Calculated properties

r2SCAN gives Bi4Ge5IrO18 in #6 a density of 6.73 g/cm³ and a cohesive energy of 4.54 eV/atom.
HSE06 gives ZrCd3Ag8Ge4Te12Se4 in #8 a calculated band gap of 0.0 eV.
r2SCAN predicts that Ta3Re in Fm-3m has a volume of 17 Å³/atom.
r2SCAN+rVV10 gives barium gallium arsenide (BaGa2As2) in #10 a net moment of 0.0 μB/atom.
DD-r2SCANH with spin-orbit coupling gives defect chalcopyrite cadmium gallium selenide a calculated band gap of 2.6 eV. In the lab, it shows a band gap of 2.43 eV (defect chalcopyrite, 298 K).
r2SCAN+rVV10 predicts that a (111) slab of intermetallic LaSc4Au5 in #123 has a surface energy of 1.4 J/m2.
r2SCAN predicts that a (100) slab of magnesium zinc selenide (Mg3ZnSe4) in #31 has a surface energy of 0.5 J/m2.
r2SCAN+rVV10 predicts that strontium tin phosphide (SrSn2P2) in #166 has a net moment of 0.0 μB/atom.